| Compound | Symmetry | Case | experiment | Method | Remark | Result |
|---|---|---|---|---|---|---|
| Sc2ZnSnN4 | Pm | - | - | r2SCAN meta-GGA | - | cell volume per atom 14 Å^3/atom |
| RhCu2 | Fd-3m | - | - | PBEsol+DMFT | - | theoretical band-gap energy 0.0 eV |
| Ba2Zn2OSe2F2 | I4/mmm | - | - | DFT-LDA | - | lowest zone-center optical phonon frequency (negative if imaginary) 80.31 cm⁻¹ |
| YAu3B2 | P6/mmm | using the YIr3B2 cell parameters | - | DFT-LDA | - | density of states within about 0.2 eV of the Fermi energy 0.472 states/eV per atom |
| Cu3AlS4 | I-42m | - | - | PET-MAD-S 1.6 (machine-learned potential) | - | cell volume per atom 18 Å^3/atom |
| KBiHf2O6 | P4mm | - | - | DFT (PBEsol) | without LO-TO splitting | highest phonon wavenumber at q = 0 (without LO–TO splitting) 786 cm⁻¹ |
| Cu2GeS3 | Imm2 | - | Cu2GeS3 (tetragonal): density = 4.43 g/cm³ (300 K, low-temperature allotrope) | r2SCAN meta-GGA | - | ρ_calc 4.474 g/cm3; average nearest-neighbor distance 2.247 angstrom; a-axis lattice constant 3.750 angstrom; b-axis lattice constant 11.10 angstrom; unit-cell edge length c 5.275 angstrom; average distance from the S site to its 4 nearest neighbors 2.283 angstrom |
| Cs2PbClI3Br2 | Fmm2 | - | - | PET-OMat-S (machine-learned potential) | doubtful: the cell and its end members may not have kept one structure | mixing energy relative to Cs2PbClBr5 and Cs2PbClI5 in the I4mm structure 2.513 meV per atom |
| In2Al2N3Sb | Pm | - | - | r2SCAN meta-GGA | - | formation energy from the elements -0.3 eV/atom |
| Ga6As5Sb | Pmm2 | - | - | optB88-vdW | doubtful: it includes the strain energy of another functional's geometry | formation energy from the elements -0.3 eV/atom |
| Cd2Pb2STe3 | P3m1 | - | - | r2SCAN meta-GGA | - | formation energy from the elements -0.5 eV/atom |
| lithium niobate-type MgTiO3 | - | +2% biaxial strain in (10-10), no Poisson relaxation | unstrained MgTiO3 (geikielite, R-3): band gap = 3.7 eV | DD-r2SCANH | - | theoretical minimum direct band gap 6.037 eV |
| spinel TiS2 | - | +6.75% shear, axes [110] and [001] | - | GFN1-xTB (tight binding) | - | strain-induced change in total energy 6.769 meV per atom; shear stress component 1.695 GPa |
| Mg3STe2 | P-3m1 | (10-10)-plane biaxial strain: +1% | - | HSE06 hybrid DFT | - | lowest zone-center optical phonon frequency (negative if imaginary) 62.30 cm⁻¹ |
| V2WTi2 | R-3m | - | - | DFT (PBEsol) | - | incompressibility 183 GPa |
| Sr2CdAsSb | Cmc2_1 | - | - | DFT (PBEsol) | - | lowest zone-center optical phonon frequency (negative if imaginary) 49.89 cm⁻¹ |